Simulation summary

A neutral cesium vacancy in CsMnCl3 (Pm-3m, no. 221) (cell size N_atoms = 40) was studied in MS0 (remark: doubtful), where its net spin moment of the cell equals 0.001 μB and its largest spin moment on one atom equals 4.398 μB.
A neutral iron antisite on the selenium site in Rb2FeSe2O6 (R-3m, no. 166) (cell size N_atoms = 44) was studied in r2SCAN meta-GGA, where its net spin moment of the cell equals 22 μB and its largest spin moment on one atom equals 3.748 μB.
Within r2SCAN meta-GGA, ruthenium incorporated on the nickel sublattice in ilmenite NiTiO3 (R-3, no. 148) (1 in every 8 substituted) (remark: not the ground state) is found to have a net spin moment of the cell of 14 μB and a largest spin moment on one atom of 1.655 μB.
Au substituting for Mg (site 1 of 3) in Mg2ZnO3 (Cmmm) (1 in 16) was studied in optB86b-vdW, where its net spin moment of the cell equals 1 μB and its largest spin moment on one atom equals 0.492 μB.
Gold incorporated on the magnesium sublattice in antifluorite Mg2Ge (1 in every 16 substituted) was studied in mBEEF (remark: doubtful: the moment doesn't fit the electron count, so bands are partly filled on this k-mesh), where its net spin moment of the cell equals 0.778 μB and its largest spin moment on one atom equals 0.063 μB.
Within r2SCAN+rVV10, Ga substituting for Cu (site 1 of 2) in Cu3V2O8 (P21/c) (1 in 6) (remark: not the ground state) is found to have a net spin moment of the cell of 4 μB and a largest spin moment on one atom of 0.622 μB.
Within r2SCAN+rVV10, arsenic incorporated on the germanium sublattice (site 4 of 5) in SnGe5 (P63mc, no. 186) (1 in every 40 substituted) (remark: doubtful) is found to have a net spin moment of the cell of 0.000 μB and a largest spin moment on one atom of 0.000 μB.
Within MGGAC, Sc substituting for V (4-fold site) in beta-V2O5 (P21/m) (1 in 8) is found to have a net spin moment of the cell of 1.988 μB and a largest spin moment on one atom of 0.503 μB.
Tin incorporated on the indium sublattice in antiperovskite Sm3InN (1 in every 8 substituted) was studied in HSEsol, where its net spin moment of the cell equals 130.2 μB and its largest spin moment on one atom equals 5.237 μB.
Niobium incorporated on the hafnium sublattice (next to 4 Se and 2 Te) in ordered Hf0.75Zr0.25Se1.25Te0.75 (P1, no. 1) (1 in every 6 substituted) was studied in DFT-LDA (remark: doubtful), where its net spin moment of the cell equals 0.296 μB and its largest spin moment on one atom equals 0.176 μB.
Within GGA-PBEsol, tin incorporated on the antimony sublattice in Cs2Ba3Cu2Sb2S10 (P-1, no. 2) (1 in every 4 substituted) is found to have a net spin moment of the cell of 0.997 μB and a largest spin moment on one atom of 0.096 μB.
Within GGA-PBEsol, a neutral aluminum antisite on the arsenic site (site 7 of 7) in ordered In0.375Al0.625P0.125As0.875 (Cm, no. 8) (cell size N_atoms = 48) (remark: doubtful: the moment doesn't fit the electron count, so bands are partly filled on this k-mesh) is found to have a net spin moment of the cell of 1.555 μB and a largest spin moment on one atom of 0.258 μB.
Within r2SCAN meta-GGA, germanium incorporated on the nitrogen sublattice in MgCN2 (R-3m, no. 166) (1 in every 32 substituted) is found to have a net spin moment of the cell of 1 μB.
A neutral Zn vacancy in MgCdZnSe3 (P3m1) (54-atom cell) was studied in optPBE-vdW (remark: doubtful: the moment doesn't fit the electron count, so bands are partly filled on this k-mesh), where its net spin moment of the cell equals 0.924 μB and its largest spin moment on one atom equals 0.119 μB.
Within mTASK, V substituting for Ge in MgGeAs2 (I-42d) (1 in 8) is found to have a net spin moment of the cell of 1 μB and a largest spin moment on one atom of 1.712 μB.
Within GGA-PBEsol, O substituting for F in RuAgF6 (P-31c) (8.33% O) is found to have a net spin moment of the cell of 3 μB and a largest spin moment on one atom of 1.652 μB.